DFT results

Formula & Symmetry & Method & Remark & ΔE_mix vs. Fm-3m SrCl2 and Fm-3m CaCl2 [meV per atom] \\
\hline
ordered Sr0.25Ca0.75Cl2 & #221 & r²SCAN & doubtful: the cell and its end members may not have kept one structure & 5.782 \\